DFT results

methylated a-SiO<sub>2</sub> slab modeling SiOCH, bearing 2.8 Si-CH<sub>3</sub> groups and 1.4 OH groups per nm², reaction O-H* + Ru(cymene)(chd) → O-Ru(chd)(cymene·H)* (Ru(cymene)(chd) = (1,3-cyclohexadiene)(p-cymene)ruthenium) at a full inhibitor layer of acetic acid (bound by AcOH + OH* → C2H3O2* + H2O; 0.7 per nm²), 1.45 nm² of surface per supercell | optB88-vdW//r²SCAN+rVV10 (remark: not checked against measurements; an unconfirmed saddle; one patch of a glass that a learned potential made; the slab may have a lower form) | apparent activation energy relative to the separated reactants 0.89 eV | ΔE‡ (from the adsorbed state) 1.95 eV | ΔE<sub>TS</sub> = E<sub>TS</sub>(with inhibitor) − E<sub>TS</sub>(without inhibitor), best site on each surface 0.53 eV